DFT results

ωB97X-D3(BJ) run on gaseous Hf(MeCp)2Me(OMe)⁻, doublet, anion of: methoxo(methyl)bis(methylcyclopentadienyl)hafnium (remark: more diffuse functions might bind the anion more; the ion is at best metastable) finished: highest Hirshfeld spin population on one methylcyclopentadienyl ligand = 0.23, spin population on the CH₃ ligand from Hirshfeld analysis = 0.04, OCH3 group spin population (Hirshfeld) = 0.05